Calculated properties

* Dy2NiSi2 (C2/m): DFT-r2SCAN bulk modulus 106 GPa
* Sr3Ru2O9 (P-1): DFT-r2SCAN (remark: the magnetic order is undecided) magnetic moment 0.00 μB per atom